We ran hybrid DFT (HSE06) on ZrCuAl2 [Cmcm] and found that its calculated band gap is 0.0 eV.
We ran r2SCAN-L on PtIn2 [Fm-3m] and found that its calculated band gap is 0.0 eV.
When K2CdBr2Cl2 [C2/m] (-1.5% biaxial strain in the (001) plane) is calculated with DD-r2SCANH, the calculated band gap is 6.4 eV.
We ran HSE12 on Si4C3Ge [P-43m] (at 4 GPa) and found that its calculated band gap is 0.0 eV.
We ran r2SCAN+D3(BJ)-ATM on CaGe4O9 [C2] (-0.5% biaxial strain in the (010) plane) and found that its calculated band gap is 4.0 eV.
When ordered Cd0.5Zn0.5Sn0.5Ge0.5O2 [Pm] (+4.5% shear deformation between [010] and [001]) is calculated with DFT (PBEsol), the calculated band gap is 0.5 eV.
When Na2LiInI4 [I4/mmm] is calculated with WC, the calculated band gap is 1.3 eV.
When SnGe2Si5 [P-42m] (+2% uniaxial strain along [001], other dimensions held) is calculated with DFT (PBEsol) (remark: doubtful: the gap is so narrow that the bands may be crossed or inverted), the calculated band gap is 0.1 eV.